AlN, Pd(Al), charge +2, spin 1/2, about Cs symmetry, nucleus: Al with 4 N at 1.86 to 1.95 Å, 3.21 Å from the atom with the most spin, mean of 2 alike
functional: r2SCAN on HSE06 geometries
remark: the isotropic part lacks core polarization
²⁷Al isotropic hyperfine coupling constant: 8.94 MHz
²⁷Al anisotropic hyperfine constant b (A∥ = a + 2b): 1.21 MHz

alpha-Al2O3 (space group R-3c), Ca(Al), charge +2, spin 3/2, about C3 symmetry, nucleus: Al with 6 O at 1.82 to 1.99 Å, 3.25 Å from the atom with the most spin, mean of 3 alike
functional: DD-PBE0 on HSE06 geometries
remark: the ground state is unsure; the isotropic part lacks core polarization
²⁷Al isotropic hyperfine coupling constant: -4.00 MHz
²⁷Al anisotropic hyperfine constant b (A∥ = a + 2b): 0.27 MHz